tetragonal BaTiO3 [P4mm], Ga on Ti's site
functional: HSE06
remark: the perfect host is probably unstable at 0 K
nearest-neighbour Ga–O distance, charge state +1: 1.85 Å
displacement of Ga from the lattice site in charge state +1: 0.49 Å
nearest-neighbour Ga–O distance, charge state -1: 1.95 Å
displacement of Ga from the lattice site in charge state -1: 0.01 Å